Relaxed structures from a DFT study of an ordered monolayer of the alkyne C14H26 (R-C≡CH → RCC* + ½ H2, R = dodecyl) on bare Au(111)

They can include metastable forms, forms that only their symmetry keeps from distorting, and reference structures, such as a clean host or a free molecule. Many lattices were held, and may come from another functional. Learned potentials proposed many of the starting structures, and made any amorphous part.

A slab (20 Au, 28 C and 50 H atoms), relaxed in rev-vdW-DF2 with the first 10 atoms held:
98
Lattice="-1.4497 7.5328 0 -4.3491 -2.5109 0 0 0 42" pbc="T T F"
Au -4.349 -0.837 1
Au -1.45 -0.837 1
Au -2.899 1.674 1
Au -4.349 4.185 1
Au -1.45 4.185 1
Au -2.899 -1.674 3.367
Au -4.349 0.837 3.367
Au -1.45 0.837 3.367
Au -2.899 3.348 3.367
Au -1.45 5.859 3.367
Au -2.89 -0.003 5.719
Au -0.007 0.006 5.736
Au -4.323 2.511 5.745
Au -1.423 2.511 5.809
Au -2.832 5.007 5.778
Au -4.352 4.171 8.042
Au -2.842 1.726 8.136
Au -4.378 -0.769 8.189
Au -1.399 -0.735 8.158
Au -1.525 4.261 8.29
C -2.849 -1.575 9.528
C -4.627 1.746 9.908
C -3.625 1.74 10.643
C -4.334 5.567 10.711
H -1.802 0.961 11.322
H -1.989 2.702 11.539
C -2.537 1.74 11.613
H -4.557 4.015 12.09
C -4.391 5.11 12.082
H -2.277 4.887 12.547
H -3.831 -1.973 12.57
H -2.9 6.529 12.761
C -3.144 5.464 12.92
C -3.003 1.503 13.064
H -3.378 0.467 13.164
H -3.865 2.161 13.284
H -1.016 1.122 13.832
H -1.528 2.807 13.95
C -1.885 1.766 14.072
C -3.391 5.202 14.404
H -3.657 4.139 14.557
H -4.282 5.781 14.721
H -1.334 4.96 15.049
H -1.933 6.621 15.147
C -2.222 5.566 15.317
C -2.285 1.532 15.529
H -2.6 0.479 15.664
H -3.175 2.146 15.771
H -0.273 1.246 16.275
H -0.848 2.913 16.367
C -1.162 1.862 16.514
C -2.561 5.36 16.794
H -2.859 4.306 16.956
H -3.456 5.965 17.044
H -4.887 2.594 17.521
H -5.476 4.259 17.597
C -1.431 5.717 17.757
C -1.542 1.649 17.98
H -1.85 0.596 18.133
H -2.434 2.262 18.219
H -3.873 -1.129 18.718
H -4.456 0.537 18.795
C -0.416 1.996 18.953
C -1.816 5.512 19.222
H -2.129 4.461 19.375
H -2.709 6.127 19.452
H -4.157 2.726 19.984
H -4.734 4.394 20.059
C -5.049 3.344 20.209
C -0.794 1.794 20.421
H -1.106 0.744 20.58
H -1.683 2.412 20.657
H -3.125 -0.987 21.159
H -3.705 0.681 21.236
C -4.016 -0.37 21.394
C -1.106 5.646 21.668
H -1.431 4.597 21.811
H -1.996 6.267 21.891
H -3.46 2.835 22.45
H -4.02 4.509 22.529
C -4.348 3.461 22.669
C -4.398 -0.571 22.86
H -0.365 0.891 23.018
H -0.935 2.561 23.095
H -2.395 -0.868 23.615
H -2.94 0.809 23.656
C -3.272 -0.229 23.836
C -4.769 3.247 24.123
H -5.124 2.208 24.245
H -1.293 6.401 24.345
H -2.787 2.871 24.951
H -3.297 4.571 25.041
C -3.652 3.531 25.125
C -3.674 -0.396 25.301
H -3.984 -1.433 25.512
H -4.522 0.26 25.557
H -2.845 -0.15 25.982
H -3.987 3.373 26.162

A slab (20 Au, 28 C and 50 H atoms), relaxed in rev-vdW-DF2 with the first 10 atoms held:
98
Lattice="-1.4497 7.5328 0 -4.3491 -2.5109 0 0 0 42" pbc="T T F"
Au -4.349 -0.837 1
Au -1.45 -0.837 1
Au -2.899 1.674 1
Au -4.349 4.185 1
Au -1.45 4.185 1
Au -2.899 -1.674 3.367
Au -4.349 0.837 3.367
Au -1.45 0.837 3.367
Au -2.899 3.348 3.367
Au -1.45 5.859 3.367
Au -4.315 -2.486 5.742
Au -4.352 2.531 5.727
Au -1.463 2.529 5.729
Au -2.846 0.005 5.761
Au -2.863 5.027 5.828
Au -4.363 -0.777 8.048
Au -2.889 1.823 8.135
Au -1.526 -0.68 8.229
Au -4.29 4.314 8.169
Au -1.493 4.288 8.253
C -4.397 0.993 9.608
C -1.646 6.851 9.782
C -4.096 0.626 10.76
C -5.271 4.228 10.781
H -3.723 3.241 11.789
H -2.805 -0.515 11.935
C -4.588 3.896 12.019
C -3.675 0.162 12.069
H -0.693 1.018 12.347
H -1.518 4.736 12.488
H -4.177 4.798 12.509
H -3.3 1.021 12.661
C -0.429 1.952 12.873
H -1.342 2.577 12.87
C -1.223 5.688 12.964
H -2.145 6.294 13.026
H -3.432 -1.455 14.318
C -4.349 -0.835 14.316
H -4.122 2.321 14.337
C -5.043 2.935 14.374
H -1.347 0.023 14.704
H -4.063 0.118 14.801
H -2.009 3.786 14.801
H -4.745 3.896 14.833
H -2.001 1.602 15.136
C -1.076 0.992 15.16
H -2.671 5.36 15.233
C -1.74 4.76 15.251
H -4.079 -2.338 16.646
C -0.66 0.774 16.616
H -4.734 1.438 16.732
C -1.315 4.55 16.702
H -1.991 -0.887 17.01
H -0.399 1.747 17.074
H -2.645 2.887 17.08
H -5.406 3.012 17.159
H -2.665 0.688 17.425
C -1.733 0.089 17.462
C -2.393 3.862 17.537
H -3.325 4.46 17.492
C -1.327 -0.116 18.922
H -1.068 3.058 19.044
C -2 3.655 18.998
H -1.843 6.822 18.962
H -4.109 5.755 19.308
H -1.076 0.861 19.375
H -3.335 1.992 19.363
H -1.751 4.629 19.457
H -3.333 -0.204 19.73
C -2.402 -0.804 19.764
C -3.084 2.965 19.825
H -4.015 3.565 19.782
C -1.992 -1.014 21.221
H -1.76 2.147 21.324
C -2.687 2.752 21.285
H -2.511 5.918 21.254
H -4.787 4.868 21.607
H -1.73 -0.04 21.674
H -4.039 1.103 21.653
H -2.427 3.724 21.743
C -3.064 -1.697 22.068
H -3.989 -1.088 22.051
C -3.77 2.069 22.119
H -4.694 2.679 22.092
H -3.164 4.994 23.526
C -4.087 5.603 23.519
H -2.436 1.225 23.588
C -3.359 1.834 23.573
H -4.747 0.194 23.94
H -5.47 3.963 23.905
H -2.363 -0.965 23.981
H -3.089 2.798 24.041
H -0.264 0.524 24.445
C -4.442 1.146 24.401
C -5.161 4.917 24.36
H -0.994 4.287 24.479
H -4.098 0.93 25.425
H -4.807 4.705 25.381

A slab (20 Au, 28 C and 50 H atoms), relaxed in rev-vdW-DF2 with the first 10 atoms held:
98
Lattice="-1.4497 7.5328 0 -4.3491 -2.5109 0 0 0 42" pbc="T T F"
Au -4.349 -0.837 1
Au -1.45 -0.837 1
Au -2.899 1.674 1
Au -4.349 4.185 1
Au -1.45 4.185 1
Au -2.899 -1.674 3.367
Au -4.349 0.837 3.367
Au -1.45 0.837 3.367
Au -2.899 3.348 3.367
Au -1.45 5.859 3.367
Au -4.272 2.474 5.732
Au -5.718 4.984 5.745
Au -2.841 0.023 5.757
Au -1.407 2.467 5.76
Au -2.848 5.032 5.789
Au -4.127 -0.819 8.054
Au -1.318 4.048 8.058
Au -4.171 4.122 8.154
Au -2.753 6.597 8.186
Au -2.741 1.625 9.066
C -1.03 0.602 9.712
C -4.433 2.632 9.763
C -0.389 0.747 10.775
C -5.104 2.511 10.808
H -3.464 -0.569 11.926
H -2.08 3.856 11.929
C -3.996 -1.542 11.998
C -1.542 4.825 12.006
H -4.654 5.218 12.086
H -2.33 5.604 12.058
H -4.28 1.54 13.236
H -1.292 1.754 13.179
H -1.108 -0.001 13.278
C -0.54 0.947 13.258
C -5.035 2.347 13.289
H -4.466 3.295 13.315
H -3.54 -0.455 14.542
C -4.09 -1.417 14.551
H -2.069 3.765 14.551
C -1.514 4.725 14.564
H -4.764 5.325 14.593
H -2.285 5.521 14.585
H -1.176 0.058 15.796
C -0.608 1.01 15.808
H -4.256 1.496 15.827
H -1.368 1.816 15.788
C -5.017 2.301 15.834
H -4.449 3.253 15.828
C -4.152 -1.414 17.105
H -3.581 -0.464 17.12
H -2.061 3.776 17.128
C -1.49 4.726 17.119
H -4.843 5.311 17.116
H -2.248 5.534 17.123
H -1.228 0.048 18.353
C -0.66 0.999 18.367
H -4.231 1.506 18.385
H -1.42 1.805 18.362
C -4.993 2.311 18.388
H -4.425 3.263 18.38
C -4.192 -1.43 19.657
H -3.619 -0.481 19.669
H -2.038 3.786 19.68
C -1.467 4.736 19.673
H -4.883 5.294 19.661
H -2.226 5.543 19.676
H -1.255 0.032 20.92
C -0.689 0.985 20.927
H -4.212 1.513 20.94
H -1.451 1.789 20.922
C -4.972 2.318 20.944
H -4.404 3.269 20.938
C -4.213 -1.436 22.21
H -3.649 -0.483 22.217
H -2.015 3.787 22.234
C -1.448 4.74 22.228
H -4.898 5.294 22.211
H -2.211 5.544 22.23
H -1.264 0.019 23.481
C -0.702 0.974 23.485
H -4.19 1.525 23.496
H -1.468 1.775 23.486
C -4.955 2.326 23.499
H -4.392 3.28 23.494
C -4.22 -1.445 24.765
H -3.666 -0.487 24.768
H -1.983 3.784 24.79
C -1.431 4.743 24.783
H -4.898 5.295 24.753
H -2.204 5.535 24.775
C -0.71 0.951 26.037
H -1.244 -0.013 26.074
H -4.176 1.552 26.096
H -1.467 1.751 26.086
C -4.934 2.35 26.05
H -4.402 3.316 26.083
H -4.438 -1.488 26.943
H -1.201 4.789 26.96

A slab (12 Au, 14 C and 25 H atoms), relaxed in rev-vdW-DF2 with the first 6 atoms held:
51
Lattice="0 5.0219 0 -4.3491 -2.5109 0 0 0 42" pbc="T T F"
Au -1.45 -0.837 1
Au -2.899 1.674 1
Au 0 1.674 1
Au -2.899 -1.674 3.367
Au -1.45 0.837 3.367
Au 0 3.348 3.367
Au -0.002 5.013 5.731
Au -2.916 -0.029 5.755
Au -1.441 2.534 5.784
Au -2.955 1.658 8.068
Au -4.287 -0.858 8.19
Au -1.446 4.053 8.261
C -1.366 0.643 9.63
C -1.741 1.179 10.692
H -3.11 2.445 11.636
H -0.929 3.652 11.675
C -2.179 1.893 11.877
C -1.132 2.877 12.436
H -0.181 2.336 12.602
H -2.45 1.166 12.669
H -2.576 -0.992 13.556
H -0.396 0.275 13.656
C -1.616 3.509 13.741
C -0.625 4.484 14.371
H -1.849 2.71 14.471
H -4.012 1.453 14.55
H -2.092 0.569 15.518
H -4.275 -0.654 15.632
C -1.125 0.056 15.688
C -0.143 1.03 16.336
H -1.346 -0.765 16.397
H -3.524 -1.994 16.502
H -1.618 2.11 17.493
H -3.814 0.907 17.627
C -0.646 1.603 17.659
C -4.023 0.068 18.318
H -0.861 0.773 18.359
H -3.05 -0.438 18.478
H -1.156 3.633 19.49
H -3.36 2.434 19.661
C -0.185 3.125 19.651
C -3.567 1.579 20.333
H -0.401 2.28 20.331
H -2.591 1.075 20.484
H -0.701 0.096 21.524
H -2.89 -1.09 21.724
C -4.078 2.101 21.677
H -4.286 1.243 22.343
C -3.101 3.056 22.36
H -2.139 2.558 22.562
H -3.497 -1.597 23.32

A slab (12 Au, 14 C and 25 H atoms), relaxed in rev-vdW-DF2 with the first 6 atoms held:
51
Lattice="0 5.0219 0 -4.3491 -2.5109 0 0 0 42" pbc="T T F"
Au -1.45 -0.837 1
Au -2.899 1.674 1
Au 0 1.674 1
Au -2.899 -1.674 3.367
Au -1.45 0.837 3.367
Au 0 3.348 3.367
Au -2.894 -0.005 5.727
Au -4.348 2.472 5.747
Au -1.47 2.541 5.801
Au -0.03 1.589 8.043
Au -2.995 1.619 8.163
Au -1.479 4.005 8.324
C -2.127 0.211 9.826
C -2.57 0.877 10.775
H -3.95 2.208 11.614
H -1.75 3.358 11.78
C -3.052 1.633 11.919
C -2.006 2.585 12.525
H -3.397 0.923 12.696
H -1.079 2.018 12.727
H -3.459 -1.258 13.612
H -1.273 -0.028 13.769
C -2.515 3.221 13.817
C -1.517 -0.849 14.47
H -2.78 2.423 14.538
H -0.563 3.637 14.649
H -2.977 0.26 15.621
C -2.017 -0.265 15.791
H -0.809 1.531 15.762
H -2.25 -1.091 16.491
C -1.028 0.692 16.451
H -0.062 0.172 16.605
H -2.492 1.757 17.639
C -1.521 1.243 17.789
H -0.329 3.05 17.778
H -1.734 0.399 18.474
C -0.539 2.201 18.458
H -3.917 -0.824 18.603
H -2.005 3.247 19.658
H -4.196 2.031 19.825
C -1.035 2.731 19.802
H -1.25 1.878 20.474
C -0.054 3.679 20.489
H -3.431 0.653 20.621
H -1.51 -0.311 21.709
C -0.544 4.188 21.845
H -3.683 -1.532 21.9
C -3.897 2.609 22.528
H -0.759 3.325 22.501
H -2.938 2.098 22.712
H -4.274 -2.051 23.498

A slab (12 Au, 14 C and 25 H atoms), relaxed in rev-vdW-DF2 with the first 6 atoms held:
51
Lattice="0 5.0219 0 -4.3491 -2.5109 0 0 0 42" pbc="T T F"
Au -1.45 -0.837 1
Au -2.899 1.674 1
Au 0 1.674 1
Au -2.899 -1.674 3.367
Au -1.45 0.837 3.367
Au 0 3.348 3.367
Au -2.89 -0.01 5.713
Au -1.429 2.522 5.775
Au -0.012 5.011 5.777
Au -2.883 1.692 8.095
Au -0.004 1.648 8.153
Au -1.382 4.147 8.282
C -2.741 -0.142 9.696
C -3.211 0.373 10.728
H -0.347 4.086 11.573
H -2.575 2.864 11.743
C -3.763 1.059 11.882
C -2.78 2.078 12.491
H -4.06 0.323 12.654
H -1.818 1.568 12.686
H -4.272 -1.817 13.582
H -2.093 -0.547 13.745
C -3.315 2.687 13.785
C -2.34 3.657 14.448
H -3.56 1.878 14.501
H -1.383 3.134 14.644
H -3.828 -0.261 15.57
H -1.666 1.021 15.749
C -2.867 -0.781 15.758
C -1.896 0.184 16.436
H -3.108 -1.607 16.455
H -0.932 -0.333 16.611
H -3.386 1.252 17.588
C -2.42 0.738 17.761
H -1.233 2.548 17.769
H -2.649 -0.103 18.444
C -1.452 1.7 18.447
H -0.483 1.188 18.609
H -2.941 2.745 19.619
C -1.974 2.231 19.781
H -0.791 4.044 19.819
H -2.197 1.379 20.451
C -1.007 3.184 20.482
H -0.037 2.672 20.634
H -2.495 -0.816 21.672
C -1.526 3.695 21.827
H -0.328 0.496 21.903
H -1.743 2.832 22.482
C -0.552 4.638 22.529
H -3.945 1.621 22.739
H -0.956 -0.021 23.487

A slab (28 Au, 28 C and 50 H atoms), relaxed in rev-vdW-DF2 with the first 14 atoms held:
106
Lattice="-2.8994 10.0437 0 -4.3491 -2.5109 0 0 0 42" pbc="T T F"
Au -4.349 -0.837 1
Au -1.45 -0.837 1
Au -2.899 1.674 1
Au -4.349 4.185 1
Au -1.45 4.185 1
Au -5.799 6.696 1
Au -2.899 6.696 1
Au -2.899 -1.674 3.367
Au -4.349 0.837 3.367
Au -1.45 0.837 3.367
Au -5.799 3.348 3.367
Au -2.899 3.348 3.367
Au -4.349 5.859 3.367
Au -2.899 8.37 3.367
Au -1.428 2.505 5.715
Au -5.799 5.025 5.745
Au -2.888 -0.003 5.774
Au -4.353 2.546 5.757
Au -2.941 5.037 5.782
Au -7.232 7.541 5.75
Au -4.308 7.578 5.834
Au -4.276 -0.814 8.147
Au -2.999 1.719 8.072
Au -1.48 4.148 8.097
Au -5.707 6.743 8.117
Au -2.855 6.652 8.221
Au -4.278 9.141 8.349
Au -4.275 4.142 8.423
C -1.366 0.762 9.643
C -5.73 4.935 9.717
C -1.874 1.471 10.54
C -6.053 5.533 10.761
H -1.339 4.149 11.018
H -3.412 2.737 11.172
H -5.274 8.068 11.366
C -2.443 2.355 11.548
H -3.1 9.336 11.578
C -1.55 3.555 11.928
C -6.493 6.346 11.871
H -4.927 0.67 12.298
C -5.487 7.447 12.257
H -2.673 1.775 12.463
H -3.137 4.882 12.55
H -4.53 6.978 12.553
H -5.366 3.69 12.779
H -6.711 5.717 12.753
H -4.059 -1.229 13.031
C -2.232 4.419 12.99
H -1.798 -0.075 13.075
C -3.143 -1.736 13.389
C -5.684 2.996 13.581
H -2.59 3.769 13.813
C -2.16 -0.696 13.915
H -4.755 2.533 13.97
H -6.365 7.657 14.225
H -2.948 6.742 14.335
H -4.163 8.837 14.318
H -3.665 0.698 14.601
H -5.148 5.563 14.553
H -1.447 1.895 14.692
C -2.012 6.283 14.712
C -2.759 0.199 14.999
C -5.48 4.854 15.337
C -1.792 1.256 15.528
H -2.332 5.574 15.501
H -4.553 4.391 15.727
H -3.113 -0.429 15.839
H -0.882 0.758 15.916
H -2.761 8.583 16.077
H -3.304 2.631 16.228
H -5.439 1.326 16.344
H -4.997 7.432 16.292
C -6.173 5.623 16.461
C -2.397 2.132 16.622
C -5.307 6.719 17.08
C -1.438 3.187 17.171
H -6.487 4.914 17.251
H -2.748 1.49 17.453
H -4.369 6.272 17.464
H -4.878 0.177 17.561
H -4.047 -2.126 17.828
H -2.955 4.558 17.867
H -1.954 -0.739 18.038
H -5.075 3.227 18.065
C -6.004 7.478 18.209
C -2.06 4.044 18.271
C -5.146 8.582 18.826
C -5.46 2.57 18.868
H -6.305 6.764 18.999
H -2.435 3.387 19.078
H -4.199 8.148 19.199
H -4.572 2.058 19.289
H -2.64 6.455 19.531
H -3.9 -0.302 19.597
H -1.815 1.141 19.791
H -4.752 5.122 19.802
C -2.943 -0.718 19.965
C -1.761 5.934 19.957
C -2.092 0.402 20.561
C -5.156 4.444 20.571
H -2.158 5.273 20.749
H -3.214 -1.44 20.757
H -1.155 0.005 20.985
H -4.299 3.943 21.051
H -5.654 5.062 21.336
H -2.625 0.935 21.364

A slab (28 Au, 28 C and 50 H atoms), relaxed in rev-vdW-DF2 with the first 14 atoms held:
106
Lattice="-2.8994 10.0437 0 -4.3491 -2.5109 0 0 0 42" pbc="T T F"
Au -4.349 -0.837 1
Au -1.45 -0.837 1
Au -2.899 1.674 1
Au -4.349 4.185 1
Au -1.45 4.185 1
Au -5.799 6.696 1
Au -2.899 6.696 1
Au -2.899 -1.674 3.367
Au -4.349 0.837 3.367
Au -1.45 0.837 3.367
Au -5.799 3.348 3.367
Au -2.899 3.348 3.367
Au -4.349 5.859 3.367
Au -2.899 8.37 3.367
Au -1.421 2.505 5.712
Au -5.795 5.026 5.741
Au -7.228 7.54 5.75
Au -2.882 -0.004 5.767
Au -4.344 2.548 5.754
Au -2.934 5.036 5.775
Au -4.308 7.577 5.833
Au -4.266 -0.816 8.141
Au -2.986 1.712 8.068
Au -1.469 4.141 8.09
Au -5.707 6.733 8.118
Au -2.847 6.64 8.202
Au -4.272 9.128 8.343
Au -4.265 4.133 8.419
C -1.355 0.739 9.639
C -5.719 4.918 9.714
C -1.812 1.47 10.545
C -6.082 5.498 10.755
H -1.216 4.151 11.008
H -3.305 2.777 11.194
H -5.394 8.057 11.401
C -2.339 2.374 11.557
H -3.172 9.255 11.577
C -1.416 3.555 11.92
C -6.555 6.286 11.87
H -4.791 0.653 12.266
C -5.58 7.406 12.276
H -2.569 1.804 12.478
H -2.986 4.878 12.592
H -4.606 6.959 12.551
H -5.232 3.711 12.744
H -2.413 8.15 12.742
C -2.062 4.423 13.002
H -4.191 -1.348 13.11
H -1.975 -0.108 13.145
C -3.249 -1.828 13.438
C -5.505 3.011 13.557
H -2.388 3.774 13.839
H -4.554 2.562 13.906
C -2.299 -0.763 13.975
H -6.43 7.533 14.263
H -2.76 6.723 14.385
H -4.276 8.797 14.352
H -4.98 5.588 14.492
H -3.849 0.556 14.707
C -6.146 3.776 14.717
H -1.672 1.826 14.854
C -2.926 0.074 15.088
C -5.26 4.879 15.295
H -2.063 5.574 15.522
H -4.307 4.437 15.645
C -1.999 1.141 15.661
H -3.258 -0.595 15.905
H -1.074 0.661 16.037
H -2.52 8.597 16.099
H -4.741 7.451 16.214
H -3.57 2.429 16.401
C -5.913 5.646 16.446
H -1.392 3.701 16.583
C -2.648 1.949 16.783
C -5.028 6.751 17.022
H -6.189 4.938 17.251
C -1.734 3.015 17.382
H -4.08 6.308 17.384
H -2.981 1.261 17.583
H -3.736 -2.065 17.794
H -0.816 2.533 17.772
H -1.626 -0.7 17.957
H -3.314 4.304 18.097
C -5.69 7.529 18.159
H -5.474 3.048 18.312
C -2.4 3.821 18.496
C -4.805 8.624 18.751
H -5.987 6.827 18.961
C -1.494 4.885 19.11
H -3.853 8.18 19.099
H -2.748 3.133 19.289
H -4.941 1.891 19.534
H -3.51 -0.217 19.562
H -1.367 1.148 19.752
H -3.089 6.181 19.767
C -2.562 -0.67 19.911
H -5.247 4.955 20.007
C -2.183 5.714 20.194
C -1.667 0.409 20.513
H -2.846 -1.396 20.695
C -5.63 4.28 20.791
H -0.743 -0.029 20.926
H -2.54 5.041 20.995
H -2.173 0.951 21.328
H -4.756 3.832 21.292
H -6.163 4.894 21.534

A slab (28 Au, 28 C and 50 H atoms), relaxed in rev-vdW-DF2 with the first 14 atoms held:
106
Lattice="-2.8994 10.0437 0 -4.3491 -2.5109 0 0 0 42" pbc="T T F"
Au -4.349 -0.837 1
Au -1.45 -0.837 1
Au -2.899 1.674 1
Au -4.349 4.185 1
Au -1.45 4.185 1
Au -5.799 6.696 1
Au -2.899 6.696 1
Au -2.899 -1.674 3.367
Au -4.349 0.837 3.367
Au -1.45 0.837 3.367
Au -5.799 3.348 3.367
Au -2.899 3.348 3.367
Au -4.349 5.859 3.367
Au -2.899 8.37 3.367
Au -4.347 -2.505 5.736
Au -2.887 4.997 5.726
Au -4.367 7.526 5.724
Au -2.898 0.037 5.805
Au -4.358 2.495 5.773
Au -1.443 2.505 5.77
Au -5.797 5.075 5.818
Au -4.351 -0.867 8.137
Au -4.464 4.171 8.089
Au -2.978 6.625 8.109
Au -4.343 9.124 8.082
Au -1.412 4.166 8.171
Au -2.861 1.526 8.347
Au -5.827 6.55 8.412
C -2.877 3.213 9.633
C -6.441 7.791 9.903
C -3.48 3.904 10.49
C -3.922 -1.498 10.809
H -5.061 5.12 11.132
H -3.018 6.568 11.077
H -3.025 1.043 11.429
H -0.918 2.423 11.545
C -4.096 4.736 11.515
C -4.349 -0.613 11.875
C -3.228 5.931 11.959
C -3.295 0.423 12.302
H -2.253 5.554 12.322
H -4.337 4.111 12.397
H -2.375 -0.102 12.616
H -4.867 7.159 12.643
H -4.646 -1.22 12.752
H -2.837 8.601 12.827
H -4.757 1.801 13.082
C -3.926 6.741 13.052
H -2.532 2.998 13.155
C -3.838 1.292 13.435
C -3.07 7.87 13.626
H -4.221 6.06 13.875
C -2.865 2.335 13.976
H -6.444 4.947 13.958
H -4.164 0.641 14.27
H -1.951 1.834 14.347
H -1.808 -1.042 14.483
H -4.063 -2.132 14.65
H -4.417 3.636 14.743
H -2.274 4.951 14.833
C -3.738 8.577 14.808
C -3.476 3.17 15.1
C -2.887 9.684 15.429
C -2.556 4.257 15.648
H -3.987 7.83 15.586
H -6.275 6.746 15.78
H -3.778 2.497 15.927
H -1.61 3.799 15.995
H -1.652 0.758 16.247
H -3.941 -0.292 16.384
H -4.141 5.497 16.441
C -0.678 0.358 16.589
H -2.008 6.842 16.569
C -3.192 5.044 16.793
C -4.196 -1.017 17.183
H -0.919 -0.375 17.383
C -2.295 6.136 17.372
H -3.226 -1.419 17.539
H -3.48 4.342 17.6
H -5.699 3.173 17.729
H -1.511 2.63 17.974
H -3.821 1.587 18.134
H -3.904 7.355 18.147
C -4.892 -0.285 18.33
H -6.112 6.188 18.33
C -2.96 6.904 18.514
C -4.057 0.847 18.925
H -0.796 1.502 19.127
C -6.431 5.483 19.123
H -3.08 0.447 19.261
H -3.26 6.192 19.307
H -5.501 5.03 19.516
H -1.368 4.462 19.762
H -3.705 9.223 19.845
H -3.674 3.451 19.916
C -4.74 1.556 20.095
H -5.907 8.063 20.092
C -2.777 8.771 20.242
C -3.899 2.689 20.681
H -4.966 0.814 20.884
C -6.245 7.345 20.857
H -3.099 8.064 21.029
H -2.936 2.312 21.061
H -5.345 6.907 21.318
H -4.416 3.192 21.513
H -3.879 -2.132 21.637
